Calculations on a Ga atom (bonded to 4 O; 2.99 Å from the defect) at interstitial H (charge -1; as a hydroxyl; nearest metals Ga at 2.3 Å, Zn at 2.6 Å, Ga at 2.7 Å, Ga at 3.0 Å and In at 3.6 Å) in low-density a-InGaZnO4 model with ρ = 5.24 g·cm⁻³ with r2SCAN (remark: such values missed their lab check; a learned potential made the glass; metals trap two of the electrons, and in HSE06 such forms are almost never as stable as charge +1) yield a quadrupole coupling C_Q of ⁷¹Ga of 13.3 MHz and a field-gradient asymmetry η of 0.12.